YAuAgIn (F-43m), (110) surface, 9.7 Å film
functional: HSE06
remark: doubtful: it includes the strain energy of another functional's geometry
specific surface energy: 1.0 J m⁻²

Ag8Y(101) surface (I4/mmm, no. 139), 7.6 Å film
functional: r2SCAN
specific surface energy: 1.0 J m⁻²